Simulation summary

Q: What does MACE-MPA-0 (machine-learned potential) give for La2YLuO6 (space group Pm)?
A: The formation energy is -3.63 eV/atom.

Task: estimate the rMS-RPBEl result for In3PAs2 (space group P-3m1).
Answer: formation energy -0.01 eV/atom

Task: estimate the PBEsol result for HfCr4Ga3 (space group P4/mmm).
Answer: formation energy 0.12 eV/atom

Q: What does vdW-DF2 give for Sr3Sc2HfO9 (space group P-3m1) (remark: doubtful: it includes the strain energy of another functional's geometry)?
A: The formation energy is -3.38 eV/atom.

Task: estimate the optB88-vdW result for Lu2CuO4 (space group I4/mmm) (remark: doubtful: it includes the strain energy of another functional's geometry).
Answer: formation energy -2.93 eV/atom

Q: What does PBEsol give for BeZn4Se4Te (space group R3m)?
A: The formation energy is -0.61 eV/atom.

Task: estimate the RPA@r²SCAN result for Mg2Al (space group Cmcm).
Answer: formation energy 0.01 eV/atom

Q: What does LDA give for ZrPb (space group Cmcm) (remark: doubtful: it includes the strain energy of another functional's geometry)?
A: The formation energy is -0.20 eV/atom.

Task: estimate the r2SCAN result for La4Ga3 (space group R-3).
Answer: formation energy -0.54 eV/atom

Q: What does r2SCAN give for MgGaAlSe2TeS (space group P1) (P1 ordering, 50% unlike pairs)?
A: The formation energy is -0.97 eV/atom.

Task: estimate the LAK result for MgSc3O (space group Cmmm) (remark: doubtful: it includes the strain energy of another functional's geometry).
Answer: formation energy -1.30 eV/atom

Task: estimate the r2SCAN result for In4Ga3As6Sb (space group R3m).
Answer: formation energy -0.36 eV/atom

Q: What does PBEsol give for GaIn4AsBi4 (space group R3m)?
A: The formation energy is 0.07 eV/atom.

Task: estimate the r2SCAN result for Al8N4P2SbAs (space group Cm).
Answer: formation energy -0.74 eV/atom

Task: estimate the LDA result for Pb3MgS4 (space group Cmmm) (remark: doubtful: it includes the strain energy of another functional's geometry).
Answer: formation energy -0.94 eV/atom

Task: estimate the HSE06 result for CdPd5AlGa (space group I4mm) (remark: doubtful: it includes the strain energy of another functional's geometry).
Answer: formation energy -0.78 eV/atom

Q: What does LDA give for CaPb2O5 (space group P-1) (remark: doubtful: it includes the strain energy of another functional's geometry)?
A: The formation energy is -1.68 eV/atom.

Task: estimate the rev-vdW-DF2 result for Al4N2PAs (space group Pmm2).
Answer: formation energy -0.33 eV/atom

Q: What does HSE06 give for Sc6LuGaO (space group F-43m) (remark: doubtful: it includes the strain energy of another functional's geometry)?
A: The formation energy is -0.74 eV/atom.

Q: What does OFR2 give for VPdS2 (space group P-6m2)?
A: The formation energy is -0.82 eV/atom.

Q: What does r²SCAN+rVV10 give for C12H12Cl4N2Pd (space group P-1) (remark: doubtful: it includes the strain energy of another functional's geometry)?
A: The formation energy is -0.23 eV/atom.

Task: estimate the mBEEF result for La4Tl2O (space group I4/mmm).
Answer: formation energy -1.25 eV/atom

Q: What does PBEsol give for Ta6CuP2 (space group P-62m)?
A: The formation energy is -0.39 eV/atom.

Q: What does PBEsol give for ScCu4Sn (space group F-43m)?
A: The formation energy is -0.24 eV/atom.

Q: What does LDA give for K4NiPdS4 (space group C2/m) (remark: doubtful: it includes the strain energy of another functional's geometry)?
A: The formation energy is -1.00 eV/atom.

Task: estimate the r2SCAN result for Nb8Co4SnSb3 (space group Cm).
Answer: formation energy -0.08 eV/atom

Q: What does LDA give for Y3Cd2Al7 (space group R-3m) (remark: doubtful: it includes the strain energy of another functional's geometry)?
A: The formation energy is -0.40 eV/atom.

Task: estimate the GAM result for WSSe (space group P3m1) (P3m1 ordering, 20% unlike pairs) (remark: doubtful: it includes the strain energy of another functional's geometry).
Answer: formation energy -0.23 eV/atom

Q: What does vdW-DF-C09 give for InN (space group F-43m)?
A: The formation energy is -0.17 eV/atom.
When InN (P63mc) is measured, the formation enthalpy is -4.8 kcal/mol (298 K).

Q: What does WC give for Ba2AlBiO6 (space group Fm-3m) (remark: doubtful: it includes the strain energy of another functional's geometry)?
A: The formation energy is -2.35 eV/atom.

Q: What does HSE06 give for CsRbPtC2 (space group P3m1)?
A: The formation energy is -0.13 eV/atom.

Q: What does PET-OMat-S (machine-learned potential) give for Nb2IrAl5 (space group C2/m)?
A: The formation energy is -0.31 eV/atom.